{"compound": "monoclinic SrSn₅Te₆", "space_group": "C2/m", "method": "LAK", "remark": "doubtful: it includes the strain energy of another functional's geometry", "energy of formation [eV per atom]": -0.39}